compound	symmetry	system	experiment	functional	remark	lattice thermal conductivity along the c axis at 300 K [W/(m K)]
AlBN2	P-4m2	-	-	r2SCAN meta-GGA	doubtful: two programs disagree under PBEsol	85.62
ZrSiO4 (zirconium(IV) silicate)	I-4m2	-	ZrSiO4 (zircon, I41/amd): thermal conductivity = 4.05 W/(m K) (single crystal, along c, 311 K, natural mineral, high vacuum apparatus)	DFT (PBEsol)	doubtful	4.701
Cd3MgSTe3	R3m	-	-	r2SCAN meta-GGA	doubtful	3.529
CuAu-ordered Ga0.5Al0.5As	P-4m2	-	Ga0.5Al0.5As (alloy, F-43m): thermal conductivity = 11 W/(m K) (alloy)	r2SCAN meta-GGA	doubtful: two programs disagree under PBEsol	40.78
HgZn7S6Te2	P3m1	+3% biaxial strain parallel to (0001)	-	r2SCAN meta-GGA	doubtful	1.553
Mg3Cd2ZnSe6	P3m1	-	-	r2SCAN meta-GGA	doubtful	3.528
Al3PAs2	I-4m2	at a pressure of 1 GPa	-	DFT (PBEsol)	doubtful: two programs disagree under PBEsol	37.42
BeZnSe2	I-42d	-	-	r2SCAN meta-GGA	doubtful: two programs disagree under PBEsol	16.89